First-principles data

## CoFe2O4 in Fd-3m
GGA-PBEsol results
largest spin moment on one atom: 2.193 μB

## Ga$_{5}$As$_{2}$Sb$_{3}$ in Imm2, (100)-oriented surface, 4.2 Å thick film
HSEsol results
electron affinity: 3.73 eV